Simulation summary

formula, method, remark, result, observed
R-3m RbLaSe2(0001) on I-42d CuPN2(100), r2SCAN+rVV10 with HSE06 band edges, -, VBM of RbLaSe2 relative to CuPN2 0.938 eV; CBM of RbLaSe2 relative to CuPN2 0.520 eV, -
"monoclinic LaTaO4(001)/cubic SrTiO3(110) junction, lattice match 2", r2SCAN+rVV10 with HSE06 band edges, -, VBM of LaTaO4 relative to SrTiO3 0.683 eV; CBM of LaTaO4 relative to SrTiO3 2.35 eV, -
rock-salt LiF(100)/α-B6O(10-11) junction, r2SCAN+rVV10 with HSE06 band edges, -, VBM of LiF relative to B6O -5.12 eV; CBM of LiF relative to B6O 3.93 eV, -
"Ia-3d Y3Al5O12(110) on Imma BaPbO3(121), fit 2", r2SCAN+rVV10 with HSE06 band edges, -, VBM of Y3Al5O12 relative to BaPbO3 -0.562 eV; CBM of Y3Al5O12 relative to BaPbO3 5.17 eV, -
Cmcm BaCu4S3(010) on P4/nmm LaOCl(001), r2SCAN+rVV10 with HSE06 band edges, -, VBM of BaCu4S3 relative to LaOCl 4.41 eV; CBM of BaCu4S3 relative to LaOCl -0.321 eV, -
tetragonal XeF2(110)/hexagonal WSe2(0001) junction, r2SCAN+rVV10 with HSE06 band edges, -, VBM of XeF2 relative to WSe2 -2.90 eV; CBM of XeF2 relative to WSe2 -0.433 eV, -
cubic CaF2(110)/pyrochlore Ca2Ta2O7(110) junction, r2SCAN+rVV10 with HSE06 band edges, -, VBM of CaF2 relative to Ca2Ta2O7 -3.57 eV; CBM of CaF2 relative to Ca2Ta2O7 2.21 eV, -
orthorhombic LaInO3(001)/cubic TiPtGe(110) junction, r2SCAN+rVV10 with HSE06 band edges, -, VBM of LaInO3 relative to TiPtGe -3.27 eV; CBM of LaInO3 relative to TiPtGe -0.425 eV, -
tetragonal PrSF(001)/cubic GaAs(100) junction, r2SCAN+rVV10 with HSE06 band edges, 4f levels left out, VBM of PrSF relative to GaAs -2.25 eV; CBM of PrSF relative to GaAs -1.47 eV, -
trigonal CaCd2As2(10-11)/cubic InP(100) junction, r2SCAN+rVV10 with HSE06 band edges, -, VBM of CaCd2As2 relative to InP 0.546 eV; CBM of CaCd2As2 relative to InP 0.0692 eV, -
Cmcm CsCuO(110) on 4H SiC(10-10), r2SCAN+rVV10 with HSE06 band edges, -, VBM of CsCuO relative to SiC 1.33 eV; CBM of CsCuO relative to SiC 0.374 eV, -
Fd-3m Gd2Ti2O7(110) on Fd-3m Ge(110), r2SCAN+rVV10 with HSE06 band edges, 4f levels left out, VBM of Gd2Ti2O7 relative to Ge -3.67 eV; CBM of Gd2Ti2O7 relative to Ge 0.153 eV, -
tetragonal CuInS2(110)/cubic Si(110) junction, r2SCAN+rVV10 with HSE06 band edges, -, VBM of CuInS2 relative to Si -0.534 eV; CBM of CuInS2 relative to Si -0.461 eV, "the interface of Si with CuInS2: valence band offset = 0.08 eV (in size, core-level XPS)"
orthorhombic Ag2BaSnS4(001)/cubic CdTe(110) junction, r2SCAN+rVV10 with HSE06 band edges, -, VBM of Ag2BaSnS4 relative to CdTe 0.186 eV; CBM of Ag2BaSnS4 relative to CdTe 0.215 eV, -
hexagonal perovskite Ba5Ta4O15(0001)/hexagonal MoSe2(0001) junction, r2SCAN+rVV10 with HSE06 band edges, -, VBM of Ba5Ta4O15 relative to MoSe2 -0.707 eV; CBM of Ba5Ta4O15 relative to MoSe2 2.24 eV, -
perovskite PrScO3(100)/cubic GaP(110) junction, r2SCAN+rVV10 with HSE06 band edges, 4f levels left out, VBM of PrScO3 relative to GaP -2.73 eV; CBM of PrScO3 relative to GaP 1.12 eV, -
P4/nmm SnO(001) on C2/c BiVO4(010), r2SCAN+rVV10 with HSE06 band edges, -, VBM of SnO relative to BiVO4 2.42 eV; CBM of SnO relative to BiVO4 -0.480 eV, -
tetragonal Ga2AsP(001) [zincblende (100)]/hexagonal MgTe(11-20) junction, r2SCAN+rVV10 with HSE06 band edges, -, VBM of Ga2AsP relative to MgTe 0.855 eV; CBM of Ga2AsP relative to MgTe -0.498 eV, -
F-43m ZnSe(100) on I-4 ZnGa2Se4(100), r2SCAN+rVV10 with HSE06 band edges, -, VBM of ZnSe relative to ZnGa2Se4 0.120 eV; CBM of ZnSe relative to ZnGa2Se4 0.0334 eV, -
zircon-type CaCrO4(100)/cubic Cs2PbCl6(111) junction, r2SCAN+rVV10 with HSE06 band edges, -, VBM of CaCrO4 relative to Cs2PbCl6 0.127 eV; CBM of CaCrO4 relative to Cs2PbCl6 1.26 eV, -
pyrite-type RuSe2(100)/cubic Si(100) junction, r2SCAN+rVV10 with HSE06 band edges, -, VBM of RuSe2 relative to Si -1.02 eV; CBM of RuSe2 relative to Si -0.914 eV, -
I222 Ag2BaSnSe4(001) on R-3m B6O(01-12), r2SCAN+rVV10 with HSE06 band edges, -, VBM of Ag2BaSnSe4 relative to B6O 1.27 eV; CBM of Ag2BaSnSe4 relative to B6O -0.665 eV, -
rhombohedral GaF3(10-14)/cubic CaO(100) junction, r2SCAN+rVV10 with HSE06 band edges, -, VBM of GaF3 relative to CaO -5.45 eV; CBM of GaF3 relative to CaO -3.00 eV, -
cubic RbBr(100)/monoclinic InNbO4(11-1) junction, r2SCAN+rVV10 with HSE06 band edges, -, VBM of RbBr relative to InNbO4 0.547 eV; CBM of RbBr relative to InNbO4 1.04 eV, -
"cubic TiPtSn(100)/cubic Si(100) junction, lattice match 2", r2SCAN+rVV10 with HSE06 band edges, -, VBM of TiPtSn relative to Si -0.0980 eV; CBM of TiPtSn relative to Si -0.00803 eV, -
F-43m ZnTe(110) on F-43m TiPtGe(110), r2SCAN+rVV10 with HSE06 band edges, -, VBM of ZnTe relative to TiPtGe -0.868 eV; CBM of ZnTe relative to TiPtGe -0.338 eV, -
"tetragonal SrS2(100)/cubic BaS(100) junction, lattice match 2", r2SCAN+rVV10 with HSE06 band edges, -, VBM of SrS2 relative to BaS 0.962 eV; CBM of SrS2 relative to BaS 0.273 eV, -
"trigonal Hf2N2S(0001)/monoclinic Te2O5(100) junction, lattice match 3", r2SCAN+rVV10 with HSE06 band edges, -, VBM of Hf2N2S relative to Te2O5 1.24 eV; CBM of Hf2N2S relative to Te2O5 -0.340 eV, -
orthorhombic GeF2(101)/hexagonal BN(0001) junction, r2SCAN+rVV10 with HSE06 band edges, -, VBM of GeF2 relative to BN -0.421 eV; CBM of GeF2 relative to BN -0.797 eV, -
tetragonal SnO2(101)/rhombohedral Sb2Te3(0001) junction, r2SCAN+rVV10 with HSE06 band edges, -, VBM of SnO2 relative to Sb2Te3 -2.81 eV; CBM of SnO2 relative to Sb2Te3 -0.172 eV, -
Fm-3m NiO(100) on Fd-3m ZnGa2O4(100), r2SCAN+rVV10 with HSE06 band edges, -, VBM of NiO relative to ZnGa2O4 2.86 eV; CBM of NiO relative to ZnGa2O4 3.07 eV, -
cubic HfO2(111)/cubic PbS(100) junction, r2SCAN+rVV10 with HSE06 band edges, -, VBM of HfO2 relative to PbS -2.78 eV; CBM of HfO2 relative to PbS 2.21 eV, -